Calculations on SnGaTi₄N₂ (space group P6̄m2) (on the lattice of Zr4GaSnN2) with PBEsol yield a phonon-limited basal-plane resistivity at 300 K of 36.97 μΩ·cm, a c-axis ρe-ph at 300 K of 182.6 μΩ·cm, an EPC constant λ of 0.594 and a mean free path of electrons at 300 K of 3.063 nm.
With r2SCAN, we obtain for Al₃PtLa (space group I4mm) (on the lattice of SrPtAl3) a phonon-limited basal-plane resistivity at 300 K of 24.42 μΩ·cm, a c-axis ρe-ph at 300 K of 33.92 μΩ·cm, an EPC constant λ of 0.474 and a mean free path of electrons at 300 K of 6.510 nm.
Calculations on Y3PtZn2 (space group P-3m1) with r2SCAN yield a phonon-limited basal-plane resistivity at 300 K of 37.53 μΩ·cm, a c-axis ρe-ph at 300 K of 49.07 μΩ·cm, an EPC constant λ of 0.484 and a mean free path of electrons at 300 K of 4.410 nm.
Calculations on Al₄MgSr (space group P6/mmm) (on the lattice of SrMgGa4) with r2SCAN yield a phonon-limited basal-plane resistivity at 300 K of 11.51 μΩ·cm, a c-axis ρe-ph at 300 K of 32.19 μΩ·cm, an EPC constant λ of 0.567 and a mean free path of electrons at 300 K of 8.310 nm.
Calculations on HfVCS (space group P-6m2) with r2SCAN yield a phonon-limited basal-plane resistivity at 300 K of 53.24 μΩ·cm, a c-axis ρe-ph at 300 K of 117.2 μΩ·cm, an EPC constant λ of 0.845 and a mean free path of electrons at 300 K of 2.288 nm.
With r2SCAN, we obtain for ordered Ta₀.₅Nb₀.₅Zn (space group P4/mmm) a phonon-limited basal-plane resistivity at 300 K of 9.004 μΩ·cm, a c-axis ρe-ph at 300 K of 35.46 μΩ·cm, an EPC constant λ of 0.382 and a mean free path of electrons at 300 K of 10.49 nm.
Calculations on Ru₂LaSi₂B (space group P4/mmm) with r2SCAN yield a phonon-limited basal-plane resistivity at 300 K of 39.49 μΩ·cm, a c-axis ρe-ph at 300 K of 18.29 μΩ·cm, an EPC constant λ of 0.455 and a mean free path of electrons at 300 K of 6.328 nm.
With PBEsol, we obtain for TiW₃Si₈ (space group P4/mmm) a phonon-limited basal-plane resistivity at 300 K of 13.77 μΩ·cm, a c-axis ρe-ph at 300 K of 110.6 μΩ·cm, an EPC constant λ of 0.215 and a mean free path of electrons at 300 K of 16.57 nm.